Relaxed structures from a DFT study of an O vacancy in amorphous InGaZnO4 (cooled at 270 K/ps)

They can include metastable forms and reference structures, such as a clean host or a free molecule. Learned potentials proposed many of the starting structures, and made any amorphous part.

A periodic cell (Ga24In24O95Zn24, charge +2), relaxed in HSE06:
167
Lattice="12.9558 0 0 0 12.9558 0 0 0 12.9558" pbc="T T T"
O 4.546 4.446 0.074
Zn 4.76 12.04 0.181
Ga 10.097 4.983 0.547
O 10.7 1.318 0.683
Zn 4.467 2.246 0.666
O 9.224 6.548 0.718
Zn 7.523 3.49 0.778
Ga 5.343 6.057 0.824
Ga 2.045 10.713 0.887
O 6.093 10.692 0.892
Ga 1.089 2.663 1.196
O 11.742 4.466 1.226
O 7.95 12.879 1.167
O 2.588 1.563 1.26
O 3.785 6.962 1.298
Zn 12.421 0.055 1.364
O 9.317 3.597 1.436
In 0.308 5.873 1.364
O 12.222 7.768 1.418
O 1.78 4.325 1.534
O 9.8 9.709 1.456
O 0.512 11.321 1.593
O 4.931 0.313 1.656
O 6.071 2.669 1.853
Ga 10.967 2.737 1.92
Zn 9.882 7.828 1.888
In 11.822 10.162 2.048
O 12.736 1.881 2.137
O 3.288 10.162 2.074
Zn 9.146 11.498 2.135
Ga 6.603 0.839 2.169
O 6.194 5.464 2.321
O 10.956 12.079 2.493
O 5.813 8.6 2.738
Zn 3.875 8.193 2.807
Ga 6.119 10.365 2.764
Zn 3.34 0.675 2.906
Ga 5.597 3.958 3.204
O 0.826 6.196 3.351
O 7.805 10.856 3.351
O 10.49 2.276 3.629
Zn 2.159 4.8 3.556
Zn 6.42 6.997 3.593
O 10.306 7.129 3.575
Ga 3.235 10.766 3.83
Zn 10.904 0.424 3.873
O 7.138 0.737 3.895
In 12.305 7.433 3.936
O 12.415 9.481 3.912
O 5.01 11.363 3.891
O 3.948 4.117 4.004
O 2.225 12.289 4.037
O 4.204 1.479 4.454
O 6.877 3.676 4.469
O 3.097 9.079 4.515
O 4.701 6.793 4.559
Ga 7.72 2.104 4.959
O 7.635 6.761 5.007
Ga 8.339 11.229 5.037
Zn 10.855 3.138 5.213
O 1.682 3.805 5.2
In 9.382 7.756 5.334
O 9.519 12.671 5.251
In 5.452 12.917 5.272
O 12.177 0.552 5.465
Ga 3.298 2.777 5.474
In 1.222 0.073 5.675
Ga 4.188 8.158 5.675
O 9.336 9.82 5.67
In 7.998 4.888 5.779
Zn 4.269 5.413 5.797
Zn 12.236 9.634 5.799
O 9.029 3.003 5.894
O 11.483 7.706 5.975
O 7.033 11.707 6.24
O 6.694 1.464 6.424
O 2.292 1.565 6.54
O 5.417 9.248 6.463
Ga 10.883 12.721 6.502
O 9.664 5.904 6.604
O 11.791 3.931 6.651
Ga 0.732 4.176 6.71
O 4.208 3.805 6.845
O 3.357 6.965 6.832
O 4.087 12.325 6.769
O 0.363 6.003 6.996
Ga 11.481 6.085 7.01
O 11.445 11.055 6.993
O 0.742 9.33 7.064
O 6.776 4.661 7.42
In 7.879 0.055 7.587
In 1.595 7.593 7.617
O 8.453 8.294 7.658
Ga 6.655 8.646 7.709
O 9.97 0.726 7.845
In 9.706 9.97 7.762
O 1.002 12.414 7.754
In 4.602 10.714 7.874
Zn 10.711 2.63 8.037
In 6.086 2.728 7.961
In 3.022 0.554 8.228
O 1.555 3.723 8.26
Zn 8.959 6.521 8.348
O 5.832 7.229 8.47
In 0.01 10.521 8.56
O 3.304 9.369 8.802
In 3.43 4.122 8.911
O 10.902 6.403 8.895
O 6.287 10.042 8.86
O 8.749 11.463 8.927
O 4.305 2.097 8.974
Ga 6.426 5.519 9.022
O 11.21 9.358 9.013
Ga 0.143 0.442 9.09
O 6.978 1.012 9.146
O 12.274 2.037 9.051
O 9.728 3.797 9.166
O 2.141 6.883 9.492
In 4.141 7.6 9.602
O 3.983 12.107 9.574
O 11.89 12.168 9.753
O 6.544 3.632 9.851
O 4.711 5.461 9.885
O 7.955 6.074 9.862
O 1.682 1.05 9.977
Ga 11.064 7.902 10.047
In 9.947 12.857 9.969
In 0.811 3.084 10.143
Ga 10.875 4.89 10.076
Zn 7.329 10.733 10.222
O 1.011 10.593 10.341
In 5.343 0.701 10.4
O 12.63 4.785 10.422
Ga 1.025 6.051 10.697
In 3.016 10.445 10.663
In 8.425 3.376 10.814
O 2.306 4.435 10.807
O 12.674 7.489 10.781
O 10.162 1.636 11.064
O 9.712 8.005 11.237
Zn 5.552 4.326 11.396
O 4.23 8.797 11.435
Zn 12.631 11.388 11.509
O 6.112 12.084 11.547
O 9.939 4.82 11.646
O 4.129 1.452 11.897
In 8.176 6.622 11.867
O 7.753 9.904 11.934
O 9.111 12.217 11.877
Zn 11.882 1.632 12.044
In 2.126 0.759 12.089
O 7.734 2.04 12.298
O 0.697 2.566 12.288
O 7.285 4.703 12.254
O 0.114 0.062 12.387
Zn 9.714 9.608 12.379
O 1.45 6.421 12.543
In 12.891 8.464 12.523
O 11.637 10.1 12.509
O 2.944 11.735 12.502
Ga 9.158 0.974 12.688
Zn 2.682 4.765 12.712
O 6.285 7.196 12.666
Zn 5.991 9.065 12.659
O 1.774 9.279 12.738
Ga 7.465 11.617 12.729
Zn 3.066 7.881 12.783
